Computed values

formula	symmetry	system	theory	Drude plasma energy ħω_p [eV]
cubic Cu$_{3}$Ru$_{4}$O$_{12}$	Im-3	wavelength: 633, thickness: 10	r2SCAN, from the optical spectrum	2.70